{"compound": "Ga vacancy (V_Ga) near the interface of an a-Al2O3 film on a-InGa3Zn2O8", "system": "a-InGa3Zn2O8 side of interface 1, d = 2.2 Å", "method": "r2SCAN", "remark": "one site in one model; shallow levels aren't counted; the defect moves or rebonds away from this site; includes a wider rearrangement of the stack", "equilibrium charge state for EF = E_VBM of a-InGa3Zn2O8 [e]": 1, "stable charge q with the Fermi energy at the amorphous InGa3Zn2O8 conduction-band edge [e]": -3}
{"compound": "near-interface O dangling-bond defect (O bonded to two Al) with additional H in a-Al2O3/monolayer MoS2", "system": "a-Al2O3 side of interface 1, d = 1.7 Å", "method": "HISS", "remark": "one site in one model; shallow levels aren't counted; a lower structure may be missing", "charge state stable throughout the bandgap of single-layer MoS2 [e]": 0.00}
{"compound": "the gas-phase dissociation 1,3-C4H6 → CH2CHCCH2 + H", "system": "parent molecule: 1,3-butadiene", "method": "r²SCAN-D4//ωB97X-D3(BJ)", "remark": "not checked against measurements", "D_0 [eV]": 3.94}
{"compound": "gaseous AsEt2", "system": "name: diethylarsenic", "method": "ωB97X-D3(BJ)", "vibrational zero-point energy [eV]": 3.572}
{"compound": "Sr3Zr2O7 (Ruddlesden-Popper)", "system": "(001) film at -2% biaxial strain, space group Cmc21", "method": "HSE06 on r²SCAN+rVV10 geometries", "remark": "not checked against measurements", "calculated band gap [eV]": 5.48}
{"compound": "clean NiAl(110) surface after uptake of 8.7 O atoms/nm²", "system": "removal of one surface atom as AlO(g), 0.92 nm² surface cell", "method": "rev-vdW-DF2//r²SCAN+rVV10", "remark": "not checked against measurements; a rebuilt layer, which a real surface needn't reach; an upper bound; r2SCAN+rVV10's magnetism here may be an artefact", "minimum removal energy over the sites sampled, any ligands coming from the surface [eV]": 6.74}
{"compound": "SiMe3F adsorbed on bare Ge(100), with buckled dimers (p(2×2))", "system": "undissociated, 0.78 molecules/nm²", "method": "r²SCAN+rVV10", "closest bonding distance of adsorbate F to surface Ge [Å]": 2.35, "largest Δr(Si–F) upon adsorption [Å]": 0.041}
{"compound": "C", "space_group": "Fd-3m", "system": "As on C's site next to a vacancy of C, in its lowest form at each charge", "method": "HSE06", "relaxation volume (charge state -1, electron reservoir at the VBM) [Å3]": 4.9, "ΔV_rel (q = -1, EF = EC) [Å3]": 4.1, "strain derivative of the defect formation energy, dE_f/dε, for biaxial tension in the (001) plane, q = -1, EF at the VBM [meV/%]": -254, "strain derivative of the defect formation energy for uniaxial stress along [110] (tensile strain positive), charge state -1, EF at the VBM, minimum over defect orientations [meV/%]": -300, "max. dE_f/dε over orientations (uniaxial stress ∥ [110], tensile ε > 0, q = -1, EF = E_VBM) [meV/%]": 49}
{"compound": "amorphous multicomponent oxide with In, Ga and Zn cations in a mole ratio of 3:1:1", "system": "O atom (bonded to 2 In and 1 Ga; 3.39 Å from the defect) at interstitial H (charge +1; as a hydroxyl; nearest metals Ga at 2.5 Å, Zn at 2.6 Å, In at 2.7 Å, In at 2.9 Å and In at 3.1 Å)", "method": "LAK on r²SCAN geometries", "remark": "such values missed their lab check; a learned potential made the glass", "nuclear quadrupole coupling constant C_Q of ¹⁷O [MHz]": 4.30}
{"compound": "zinc-blende CdS", "space_group": "F-43m, no. 216", "system": "zinc interstitial defect, Δμi = 0 for all elements, relative to the elemental phases", "method": "r²SCAN with HSE06 band edges", "remark": "a lower state may be missing; not checked against measurements", "defect formation energy at mid-gap [eV]": 0.00, "equilibrium charge state for a mid-gap Fermi level [e]": 2}
{"compound": "(2×2) phase of fcc-site O on Ir(111) at 1/4 ML coverage", "system": "surface Ir atom (bonded to O and 9 Ir, and to C of the adsorbate; 1.0 Å below the adsorbate-free surface's top heavy atom) beside intact adsorbed COS, adsorbate coverage of 0.98 per nm²", "method": "r²SCAN ΔSCF on r²SCAN+rVV10 geometries", "remark": "its lab check passed, but had no case like this; at best metastable, as a reacted form is lower", "Ir 4f7/2 core-level binding energy relative to EF (calibrated against one experimental peak) [eV]": 60.82, "Ir 4f7/2 core-level shift with respect to the substrate line [eV]": 0.01, "initial-state part of BE(Ir 4f7/2) − BE(substrate Ir 4f7/2) [eV]": -0.17, "screening component of the substrate-referenced iridium 4f7/2 binding-energy shift [eV]": 0.18}
{"compound": "cubic Al3Sc", "space_group": "Pm-3m, no. 221", "system": "aluminum self-interstitial, Al-Al dumbbell on the Al site, approximately along ⟨100⟩", "method": "r2SCAN", "ΔV_rel, 108-site supercell [Å3]": 25.9}
{"compound": "w-GaN:Y with Y at 16.7% of cation sites", "system": "(0001) film with εxx = εyy = +2% in the film plane, one Ga40Y8N48 SQS supercell, all dipoles reversed together via the layered hexagonal structure", "method": "r²SCAN+rVV10", "remark": "this method missed its lab check; real films switch at far lower fields", "forward intrinsic coercive field (maximum-slope estimate from the switching path) [MV/cm]": 30.9, "intrinsic switching field from the maximum slope of the energy path, backward [MV/cm]": 31.0}
{"compound": "H-passivated Ge(110)", "system": "neutral Al atom on Ge's site, 1.36 nm² surface cell", "method": "r²SCAN+rVV10", "remark": "this method missed its lab check", "surface segregation energy from the 6th atomic layer, negative if favorable [eV]": 0.16, "ΔE_seg(L6→L2), negative for favourable segregation [eV]": 0.06, "ΔE_seg from layer 6 to layer 3, negative when the atom prefers layer 3 [eV]": 0.03, "layer-6-to-layer-4 segregation energy, negative values favour segregation [eV]": 0.00, "segregation energy from the sixth atomic layer to the top atomic layer, with that site's H gone to the gas as ½ H2 (negative if favourable) [eV]": 0.20}
{"compound": "amorphous phase of As2Se3", "system": "reaction As-As + H2O → As-OH + H-As of one molecule with one As-As bond, averaged over 3 representative bonds", "method": "rev-vdW-DF2 on r²SCAN+rVV10 geometries", "remark": "the same calculation in r2SCAN+rVV10 missed its lab check on reaction energies; a learned potential made the glass; many such bonds gave no path; at some sites the attacked bond doesn't fully break", "overall reaction energy from the free gas molecule and guest-free glass to the product (negative if downhill) [eV]": 0.86}
{"compound": "a shorted capacitor of polar (Pca21) HfO2 (001) between N-ended NbN(111) electrodes", "system": "8 cation planes thick, rock-salt NbN strained to fit the film, abrupt single-domain model, polarization counted from cubic fluorite", "method": "PBEsol on r²SCAN+rVV10 geometries", "remark": "not checked against measurements; an electrode reconstructed", "out-of-plane E-field in the film (negative if depolarizing) [MV/cm]": 5.3}
{"compound": "self-trapped-hole peroxide state (q = +2) in amorphous InGaZnO4 quenched at 270 K/ps", "system": "on atoms near (within a few Å of) an O site of the highest valence state, which started with Zn bonds of 1.94, 1.99 and 2.00 Å and one In bond of 2.22 Å", "method": "HISS", "remark": "a learned potential made the glass; not checked against measurements, and a related check on crystals missed; one site in one model", "Ec − ε(0/+2) [eV]": 2.27, "ε(0/+2) − Ev [eV]": 1.24}
{"compound": "hexagonal close-packed Ru", "system": "zinc substitutional", "method": "PBEsol", "remark": "this method missed its lab check", "change in defect formation energy at -1.5% volumetric strain under hydrostatic deformation [meV]": 4, "change in defect formation energy at +1.5% volumetric strain under hydrostatic deformation [meV]": -11, "change in defect formation energy at -2% biaxial strain in the (001) plane [meV]": -63, "change in defect formation energy at +2% biaxial strain in the (001) plane [meV]": 3, "change in defect formation energy at -1% strain under uniaxial stress along [100] [meV]": -12, "change in defect formation energy at +1% strain under uniaxial stress along [100] [meV]": 2}
{"compound": "B20 CoSi", "system": "zinc-for-cobalt substitution", "method": "PBEsol", "remark": "not checked against measurements", "lowest eigenvalue of the elastic dipole tensor (positive for lattice expansion) [eV]": 7.0, "second-largest principal component of the elastic dipole tensor (positive if the defect expands the lattice) [eV]": 7.0, "largest principal value of the elastic dipole tensor (positive for lattice expansion) [eV]": 10.3}
{"compound": "H-passivated Si0.5Ge0.5(100)-2×1 (one H on every dimer atom) after an uptake of 2.4 HCl/nm²", "system": "recoil ejection of SiCl3 from the surface, 1.22 nm² cell, 0 K, initial velocity along the outward normal given to the whole SiCl3 unit, which is anchored by 1 Si-Ge bond and whose Si sits 1.08 Å below the top atom", "method": "r²SCAN+rVV10 on r²SCAN geometries", "remark": "not checked against measurements", "ΔE for removal of neutral SiCl3 to infinity (all atoms frozen) [eV]": 3.04}
{"compound": "atomic N adsorbed on Rh(111) precovered with 2.0 CN per nm²", "system": "1.01 nm² cell", "method": "optB88-vdW//rev-vdW-DF2", "remark": "the same calculation in rev-vdW-DF2 missed its lab check on clean surfaces", "formation energy referenced to gas-phase NH3 and H2 [eV]": 0.43, "ΔE_ads relative to the clean surface (positive = weaker adsorption) [eV]": 0.06}
{"compound": "beta-Ga2O3", "space_group": "C2/m, no. 12", "system": "carbon-for-oxygen substitution, triply coordinated O position with two Ga neighbors on tetrahedral sites, C shifts off-site during optimization, much like an interstitial next to a vacancy, +4 charged defects at 1×10²⁶ m⁻³, no scattering by free electrons or holes, mean over directions", "method": "PBEsol (partly with r²SCAN force constants) + T-matrix and Boltzmann transport", "remark": "the same calculation in r2SCAN missed its lab check on dopants that give free carriers; the defect's scattering is probably a little low; probably a little high, from the phonon mesh; rough, as an atom is too loosely held to be harmonic", "κL reduction at 300 K [%]": 52, "defect contribution to the thermal resistivity at 300 K [m K/kW]": 63}
{"compound": "a (110) superlattice of rutile TiO2 and SnO2", "system": "1 and 1 cation planes in turn, stress-free, space group Pm, the ideal rutile cell's axes a ≤ b", "method": "r²SCAN+rVV10", "remark": "this method missed its lab check; the cell is polar, so this may be a frozen ferroelectric's response; undoped rutile TiO2 comes out much too soft", "soft phonon frequency for polarization along a [cm-1]": 73, "polar soft-mode frequency ωSM along b [cm-1]": 73, "soft TO mode frequency for E ∥ c [cm-1]": 73, "fractional soft-mode contribution to ε_ion along a": 0.13, "soft-mode fraction of the ionic dielectric constant along b": 0.13, "relative contribution of the soft mode to the lattice dielectric constant along c": 0.29}
{"compound": "hydrogen-free silicon oxycarbide glass with 9 atomic percent carbon (simulated as Si42C10O64)", "system": "one HCl molecule, in the ring of 9 Si and 9 O forming one cell's limiting constriction, whose centre lies 2.43 Å from the nearest atom of the undistorted network, shortest contact 2.16 Å for H···O", "method": "r²SCAN+rVV10", "remark": "not checked against measurements; the glass is a bond-switching model; for the intact gas, which may also react with the glass; the top is approximate, as no saddle converged", "activation energy of permeability (peak of the lowest-barrier path across the glass, gas-phase reference) [eV]": 0.58, "migration energy Em (deepest site to the peak of the lowest-barrier path across the glass) [eV]": 1.13, "zero-point contribution to the permeation barrier [eV]": 0.07}